compound  symmetry  theory  result
IrLa$_4$PdTe$_2$  P2/m, #10  DFT-PBEsol  electronic DOS in a window of about ±0.4 eV centered on the Fermi energy 0.609 states/eV per atom
MnRh$_2$Ti  P4/mmm, #123  DFT-r2SCAN  electronic DOS in a window of about ±0.4 eV centered on the Fermi energy 0.294 states/eV per atom; spin polarization near the Fermi level 8.94 %; max. atomic spin moment m$_s$ 4.139 μB